Simulation summary

According to r²SCAN shifted to the HSE06 gap, SnBeK2F6 (space group P1, triclinic) has a long-wavelength index of refraction of 1.46, an ε∞ of 2.14, a real part of the complex refractive index at 589 nm of 1.48, a long-wavelength refractive-index anisotropy of 0.015, a birefringence at a wavelength of 589 nm of 0.019 and an Abbe value of 39.
At the r²SCAN level, Ga2Sc4O (space group P21/m, monoclinic) shows an enthalpy of formation of -1.30 eV per atom.